Calculated properties

r2SCAN+rVV10 gives As3SeSn4 (C2/m, no. 12) a resistivity–mean free path product along the worst axis of 11.4 ×10⁻¹⁶ Ω m².

DFT-r2SCAN gives Au3Ge4La2Pd (P-4m2, no. 115) an average volume per atom of 21 Å³/atom.

r2SCAN+U+rVV10 gives AgCl8Cu2K3 (C2/m, no. 12) a shortest Cu–Cl bond length of 2.16 Å, a shortest Ag–Cl bond length of 2.49 Å and a shortest K–Cl bond length of 3.01 Å.

DFT-r2SCAN gives Cs2Na(CO3)2 (R-3m) a Cs 5p PDOS per atom integrated over occupied states of 5.9, a centre of gravity of the occupied Cs 5p states with respect to the Fermi energy of -6.80 eV, a C 2p PDOS per atom integrated over occupied states of 1.4, a centre of gravity of the occupied C 2p states with respect to the Fermi energy of -5.91 eV, an O 2p PDOS per atom integrated over occupied states of 4.8 and a centre of gravity of the occupied O 2p states with respect to the Fermi energy of -3.18 eV.